{"formula": "TlSe-type In₀.₅Ga₀.₅Te", "sg": "#140", "case": "Cd_Ga center, 1 out of 8", "xc": "optB86b-vdW", "remark": "doubtful: it includes the strain energy of another functional's geometry", "ΔE_sub [eV]": 0.08}
{"formula": "ordered ReS₀.₅Se₀.₅Te", "case": "As_S center in a sheet, 1 out of 6", "xc": "HSE06", "remark": "doubtful: the cell isn't fully relaxed", "ΔE_sub [eV]": 1.46}
{"formula": "orthorhombic PdNbSi", "sg": "#62", "case": "Co_Pd center, 1 out of 8", "xc": "r2SCAN", "ΔE_sub [eV]": 0.30}
{"formula": "orthorhombic ordered In₀.₅Ga₀.₅Se", "sg": "#25", "case": "Ge_Ga center (site 2 of 2), 1 out of 8", "xc": "HSE06+D3(BJ)", "remark": "doubtful: it includes the strain energy of another functional's geometry", "ΔE_sub [eV]": 1.82}
{"formula": "tetragonal ordered Sr₀.₅Ca₀.₅MoO₄", "sg": "#119", "case": "Ta_Mo center (site 1 of 2), 1 out of 8", "xc": "r2SCAN", "ΔE_sub [eV]": 0.49}
{"formula": "monoclinic SnCuScS₃", "sg": "#11", "case": "Zn_Cu center, 1 out of 6", "xc": "SevenNet-0 (machine-learned potential)", "ΔE_sub [eV]": -0.33}
{"formula": "cubic BiSnCu", "sg": "#216", "case": "In_Sn center, 1 out of 8", "xc": "mBEEF", "remark": "doubtful: it includes the strain energy of another functional's geometry", "ΔE_sub [eV]": -0.34}
{"formula": "rhombohedral FeLa₂LiO₆", "sg": "#148", "case": "Ag_Li center, 1 out of 4", "xc": "vdW-DF-cx", "remark": "not the ground state; doubtful: it includes the strain energy of another functional's geometry", "ΔE_sub [eV]": 4.77}
{"formula": "Mg5Pd", "sg": "P31m", "case": "Ni substituting for Pd, 1 in 12", "xc": "PET-OMat-S (machine-learned potential)", "ΔE_sub [eV]": 1.47}
{"formula": "Mg6Rh2Pt", "sg": "P-3m1", "case": "Ir substituting for Pt, 1 in 4", "xc": "r²SCAN+SOC", "remark": "doubtful: it includes the strain energy of another functional's geometry", "ΔE_sub [eV]": 1.08}
{"formula": "monoclinic ordered Cd₀.₄Zn₀.₆Te", "sg": "#8", "case": "Al_Cd center (site 2 of 2), 1 out of 6", "xc": "LDA", "remark": "doubtful: it includes the strain energy of another functional's geometry", "ΔE_sub [eV]": 1.02}
{"formula": "orthorhombic ordered Mg₀.₂₅Zn₀.₇₅Te", "sg": "#38", "case": "Au_Zn center (site 2 of 2), 1 out of 12", "xc": "PBEsol", "ΔE_sub [eV]": 1.32}